Calculated properties

metal-ferroelectric-metal stack of (001)-oriented P4mm BaTiO$_3$ and Au(001) electrodes at zero bias, 16 cation planes from TiO$_2$ at the bottom to BaO at the top, Au (fcc) strained to the film's in-plane cell, sharp-interface monodomain model, P directed bottom to top after flipping spontaneously / LDA on r2SCAN+rVV10 geometries (remark: not checked against measurements; sensitive to the k-mesh; a band edge is near the Fermi level in r2SCAN+rVV10, so carriers may spill into the film) / out-of-plane electric field in the film (negative if it opposes the polarization): 0.5 MV/cm
a shorted capacitor of tetragonal (P42/nmc) ZrO2 (100) between Mo(110) electrodes, 8 cation planes thick, clamped to the polar phase's lattice, pseudocubic indices, fourfold axis in the plane along the polar phase's long axis, bcc Mo strained to fit the film, abrupt single-domain model / r2SCAN+rVV10 (remark: not checked against measurements) / out-of-plane electric field in the film (magnitude): 0.0 MV/cm